DFT results

When Na on the Ga site in GaN (gallium nitride) (charge +1, spin 3/2, about C3v symmetry, nucleus: Ga with 4 N at 1.92 to 1.96 Å, 1.96 Å from the atom with the most spin, mean of 3 alike) is calculated with PBEsol on HSE06 geometries, the C_Q(⁶⁹Ga) is 9.93 MHz and the spin density integrated over the atom's Voronoi cell is 0.001 electrons. When a vacancy on the Ga sublattice in beta-gallium oxide in C2/m, No. 12 (charge +1, spin 1, on the Ga site with 4 O at a mean 1.84 Å, about C1 symmetry, nucleus: Ga with 6 O at 1.91 to 2.17 Å, 4.48 Å from the atom with the most spin) is calculated with DD-PBE0 on HSE06 geometries (remark: a lower, rearranged state exists; the state is in doubt), the C_Q(⁶⁹Ga) is 25.3 MHz and the spin density integrated over the atom's Voronoi cell is -0.001 electrons.